Simulation summary

- AgCuZn2Au2Si2Te8 (P-4, No. 81), temperature: 600, bands: hse06, carriers: holes, doping: 19: AMSET without the carriers' screening of phonons (r²SCAN's bands fitted to HSE06's, with spin-orbit coupling) S (AMSET, p = 10¹⁹ cm⁻³, T = 600 K) 340 μV K⁻¹, p-type PF_max (AMSET, 600 K) 19.0 μW/(cm K²), AMSET best-axis power factor S²σ at optimal hole doping at 600 K 19.7 μW/(cm K²), best-to-worst-axis S²σ ratio at 600 K from AMSET, at the hole concentration that maximises the best-axis S²σ 1.1, figure of merit zT at 600 K and optimal hole doping, using an assumed value of κ_l 0.70
- YInSe2 (R-3m), temperature: 600, bands: hse06, carriers: holes, doping: 19: AMSET without the carriers' screening of phonons (r²SCAN's bands fitted to HSE06's, with spin-orbit coupling) S (AMSET, p = 10¹⁹ cm⁻³, T = 600 K) 218 μV K⁻¹, p-type PF_max (AMSET, 600 K) 3.0 μW/(cm K²), AMSET best-axis power factor S²σ at optimal hole doping at 600 K 5.0 μW/(cm K²), best-to-worst-axis S²σ ratio at 600 K from AMSET, at the hole concentration that maximises the best-axis S²σ 2.5, figure of merit zT at 600 K and optimal hole doping, using an assumed value of κ_l 0.15
- calcium bismuth telluride CaBiTe4 (P-3m1, No. 164), temperature: 600, bands: hse06, carriers: holes, doping: 19: AMSET without the carriers' screening of phonons (r²SCAN's bands fitted to HSE06's, with spin-orbit coupling) S (AMSET, p = 10¹⁹ cm⁻³, T = 600 K) 357 μV K⁻¹, p-type PF_max (AMSET, 600 K) 2.9 μW/(cm K²), AMSET best-axis power factor S²σ at optimal hole doping at 600 K 4.1 μW/(cm K²), best-to-worst-axis S²σ ratio at 600 K from AMSET, at the hole concentration that maximises the best-axis S²σ 11.1, figure of merit zT at 600 K and optimal hole doping, using an assumed value of κ_l 0.13
- LaY3Rh3PtSbTe3 (Amm2, No. 38), temperature: 600, bands: hse06, carriers: holes, doping: 19: AMSET without the carriers' screening of phonons (r²SCAN's bands fitted to HSE06's, with spin-orbit coupling) S (AMSET, p = 10¹⁹ cm⁻³, T = 600 K) 283 μV K⁻¹, p-type PF_max (AMSET, 600 K) 34.3 μW/(cm K²), AMSET best-axis power factor S²σ at optimal hole doping at 600 K 39.2 μW/(cm K²), best-to-worst-axis S²σ ratio at 600 K from AMSET, at the hole concentration that maximises the best-axis S²σ 1.4, figure of merit zT at 600 K and optimal hole doping, using an assumed value of κ_l 1.08
- radium tantalum niobium selenide RaTaNbSe4 (Pbcm, No. 57), temperature: 600, bands: hse06, carriers: holes, doping: 19: AMSET without the carriers' screening of phonons (r²SCAN's bands fitted to HSE06's, with spin-orbit coupling) S (AMSET, p = 10¹⁹ cm⁻³, T = 600 K) 378 μV K⁻¹, p-type PF_max (AMSET, 600 K) 14.5 μW/(cm K²), AMSET best-axis power factor S²σ at optimal hole doping at 600 K 20.0 μW/(cm K²), best-to-worst-axis S²σ ratio at 600 K from AMSET, at the hole concentration that maximises the best-axis S²σ 2.2, figure of merit zT at 600 K and optimal hole doping, using an assumed value of κ_l 0.67
- zinc gold indium telluride Zn2AuInTe4 (I-42m, No. 121), temperature: 600, bands: hse06, carriers: holes, doping: 19: AMSET without the carriers' screening of phonons (r²SCAN's bands fitted to HSE06's, with spin-orbit coupling) S (AMSET, p = 10¹⁹ cm⁻³, T = 600 K) 347 μV K⁻¹, p-type PF_max (AMSET, 600 K) 17.3 μW/(cm K²), AMSET best-axis power factor S²σ at optimal hole doping at 600 K 17.8 μW/(cm K²), best-to-worst-axis S²σ ratio at 600 K from AMSET, at the hole concentration that maximises the best-axis S²σ 1.1, figure of merit zT at 600 K and optimal hole doping, using an assumed value of κ_l 0.65
- LuSbTe3 (R-3m), temperature: 600, bands: hse06, carriers: holes, doping: 19: AMSET without the carriers' screening of phonons (r²SCAN's bands fitted to HSE06's, with spin-orbit coupling) S (AMSET, p = 10¹⁹ cm⁻³, T = 600 K) 391 μV K⁻¹, p-type PF_max (AMSET, 600 K) 9.6 μW/(cm K²), AMSET best-axis power factor S²σ at optimal hole doping at 600 K 14.4 μW/(cm K²), best-to-worst-axis S²σ ratio at 600 K from AMSET, at the hole concentration that maximises the best-axis S²σ 39.9, figure of merit zT at 600 K and optimal hole doping, using an assumed value of κ_l 0.45
- magnesium niobium selenide MgNb4Se8 (F-43m, No. 216), temperature: 600, bands: hse06, carriers: holes, doping: 19: AMSET without the carriers' screening of phonons (r²SCAN's bands fitted to HSE06's, with spin-orbit coupling) S (AMSET, p = 10¹⁹ cm⁻³, T = 600 K) 574 μV K⁻¹, p-type PF_max (AMSET, 600 K) 6.9 μW/(cm K²), AMSET best-axis power factor S²σ at optimal hole doping at 600 K 6.9 μW/(cm K²), best-to-worst-axis S²σ ratio at 600 K from AMSET, at the hole concentration that maximises the best-axis S²σ 1.0, figure of merit zT at 600 K and optimal hole doping, using an assumed value of κ_l 0.37